Simulation summary

crystal; functional; result
junction between AlxGa1−xN (x = 0.1875) and In0.1875Al0.125Ga0.6875N on Al0.1875Ga0.8125N(0001); HSE06 + SOC; "electron barrier from the first layer into the second -0.588 eV; computed first layer's gap 3.60 eV; computed second layer's gap 2.77 eV"
junction between In0.25Ga0.75As0.1875Sb0.8125 and InxGa1−xSb (x = 0.125) on GaSb(001); HSE06 + SOC; "electron barrier from the first layer into the second 0.208 eV; hole barrier from the first layer into the second -0.0899 eV; computed first layer's gap 0.335 eV; computed second layer's gap 0.453 eV"
β-In0.25Ga1.75O3/β-AlIn0.25Ga0.75O3 on β-In0.25Ga1.75O3(001); a dielectric-dependent hybrid + SOC; "electron barrier from the first layer into the second 0.656 eV; computed first layer's gap 4.74 eV; computed second layer's gap 5.54 eV"
junction between CdTe and ZnxCd1−xTe (x = 0.0625) on Cd0.9375Mg0.0625Te(001); HSE06 + SOC; "electron barrier from the first layer into the second 0.0156 eV; hole barrier from the first layer into the second -0.0109 eV; computed first layer's gap 1.27 eV; computed second layer's gap 1.27 eV"